Crystal, Space group, Theory, Density of states N(E) averaged over approximately EF ± 0.2 eV [states/eV per atom], Fermi velocity averaged over the Fermi surface [10⁵ m/s]
HfP, P63/mmc, PBE, 0.534, 4.437